Simulation summary

At the B1WC level, Hg2MgTe3 (Imm2) shows a theoretical VBM–CBM gap of 0.91 eV.
At the MACE-MPA-0 (machine-learned potential) level, tetragonal TaPd6Sn (P4/mmm, no. 123) shows a B_0 of 167 GPa.
According to PET-OMat-S (machine-learned potential), hexagonal CaNi3Al2 (P6/mmm, no. 191) has a B_0 of 106 GPa.
At the PET-OMat-S (machine-learned potential) level, tetragonal YPt5Al2 (I4/mmm, no. 139) shows a Hill shear modulus of 69.30 GPa, a Young's modulus (Voigt–Reuss–Hill average) of 183.1 GPa, a stiffness matrix element C11 of 241.7 GPa, a stiffness matrix element C12 of 133.8 GPa, a stiffness matrix element C13 of 137.8 GPa and a stiffness matrix element C33 of 231.2 GPa.
According to DFT-LDA, monoclinic Mg2PbI6 (C2/m, no. 12) has a m_e* of 0.44 m₀.
According to GGA-PBEsol, tetragonal KBe4Sb3 (P4/mmm, no. 123) has a formation energy from the elements of 0.07 eV atom⁻¹.
According to r²SCAN, tetragonal magnesium boronitride (Mg3BN3) (P4/mmm, no. 123) ((001)-plane biaxial strain: +1%) has a lattice strain perpendicular to the (001) planes of -0.351 %.
At the DFT-LDA level, hexagonal Y2TeSeH2 (P-6m2, no. 187) shows a formation energy from the elements of -1.47 eV atom⁻¹.
At the HSE level, CdIn2SnO6 (R3) (+1.5% uniaxial strain along [1-100]) shows a theoretical minimum direct energy gap of 2.572 eV.
According to PET-OMat-S (machine-learned potential), monoclinic Ba2CoGe (Cm, no. 8) has an average volume per atom of 34.4 Å3/atom.
According to r²SCAN, luzonite-type In0.75Ga0.25As (P-43m, no. 215) (remark: without LO-TO splitting) has a highest Γ-point phonon frequency of 229 1/cm.
At the r²SCAN level, NaLiMg2I6 (Cm) shows an avg. NN distance at the Mg site (4 neighbors) of 2.752 Å.
According to HSE, rhombohedral MgZn2WO6 (R3, no. 146) has an average volume per atom of 10.7 Å3/atom.
According to PET-OMAD-S (machine-learned potential), orthorhombic Li2BaGeSe2S2 (Fmm2, no. 42) has an average volume per atom of 23.4 Å3/atom.
According to r²SCAN, tetragonal V2Pt3 (I4/mmm, no. 139) has a lowest zone-centre optic mode frequency (negative when imaginary) of 67.65 1/cm.
According to SCAN+rVV10, TiAl3-type TaPt3 has a N(E) within ~0.2 eV of E_F of 0.358 states/eV per atom and an average Fermi velocity of 5.805 10⁵ m/s.
At the r2SCAN+SOC level, tetragonal TaW2Mo5 (I4/mmm, no. 139) shows a N(E) within ~0.2 eV of E_F of 0.437 states/eV per atom.
According to r²SCAN, monoclinic ordered Mg0.5Cd0.5Se0.5S0.5 (Pc, no. 7) has an average volume per atom of 24.9 Å3/atom.
At the PET-OMat-S (machine-learned potential) level, tetragonal CaFeRuGe2 (I-4m2, no. 119) shows a lowest zone-centre optic mode frequency (negative when imaginary) of 110.8 1/cm.
At the HSE level, rhombohedral ordered Mg0.5Cd0.5O (R3m, no. 160) ((0001)-plane biaxial strain: +1.2%) shows a theoretical VBM–CBM gap of 2.17 eV.
According to HSE, tetragonal LaSc2In (P4/mmm, no. 123) has a N(E) within ~0.2 eV of E_F of 0.861 states/eV per atom and an average Fermi velocity of 3.155 10⁵ m/s.
According to GGA-PBEsol, orthorhombic La2Si (Cmcm, no. 63) has a theoretical VBM–CBM gap of 0.00 eV.
According to GGA-PBEsol, orthorhombic Mg3Hf2TiIr3Ga3 (Imm2, no. 44) has a formation energy from the elements of -0.55 eV atom⁻¹.
At the DFT-LDA level, hexagonal MgCuP (P6_3mc, no. 186) shows a Debye temperature from elastic constants of 432.8 K.
At the DFT-LDA level, hexagonal calcium zinc oxysulfide (CaZnOS) (P6_3mc, no. 186) (+1.5% strain applied along the [11-20] axis) shows an average volume per atom of 16.5 Å3/atom.
At the HSEsol level, monoclinic SrH4O2Br2 (C2/m, no. 12) shows a m_e* of 0.44 m₀.
According to r²SCAN, cubic Na3YO3 (Pm-3m, no. 221) has a formation energy from the elements of -2.36 eV atom⁻¹.
At the r2SCAN+D3(BJ)-ATM level, BaIr2BP (I4mm) shows a N(E) within ~0.2 eV of E_F of 0.232 states/eV per atom.
At the r²SCAN level, K3Lu3SeS5 (P31m) shows a m_e* of 0.58 m₀.
At the r2SCAN+SOC level, tetragonal BaCdCuAs2 (I-4m2, no. 119) shows an average volume per atom of 23.6 Å3/atom.
At the BEEF-vdW level, tetragonal ordered Cd0.5Zn0.5Se0.25Te0.75 (P-4m2, no. 115) shows a m_e* of 0.06 m₀.
At the vdW-DF2 level, monoclinic ordered In0.5Al0.25Ga0.25Se (C2, no. 5) shows a hole effective mass (harmonic mean over directions) of 0.973 m₀.